Simulation summary

With r2SCAN+rVV10, we obtain for the reaction In-O + H2S → In-SH + H-O of one molecule with one In-O bond in glassy InGaZnO4 (at a 2.19 Å In–O bond taken as representative, attacked In coordinated to 6 O, leaving O to 4 In at angles of 108°, 112° and 139° to the bond, FS) (remark: a learned potential made the glass; other bonds change too; the attacked bond doesn't fully break) a distance from the attacked In to the leaving O of 2.49 Å, a distance from the attacked In to the molecule's S of 2.61 Å, a distance from the molecule's S to the transferred H of 1.97 Å and a distance from the leaving O to the transferred H of 0.99 Å. With r2SCAN+rVV10, we obtain for the reaction In-O + NH3 → In-NH2 + H-O of one molecule with one In-O bond in glassy In2O3 (at a 2.24 Å In–O bond taken as representative, attacked In coordinated to 6 O, leaving O to 4 In at angles of 99°, 100° and 103° to the bond, FS) (remark: a learned potential made the glass; other bonds change too; the attacked bond doesn't fully break) a distance from the attacked In to the leaving O of 2.22 Å, a distance from the attacked In to the molecule's N of 2.22 Å, a distance from the molecule's N to the transferred H of 3.20 Å and a distance from the leaving O to the transferred H of 1.04 Å.